DFT results

Formula & Symmetry & Functional & Energy of formation [eV/atom] \\
\hline
Pt3Ir & Pm-3m & PET-OMat-S (machine-learned potential) & 0.1 \\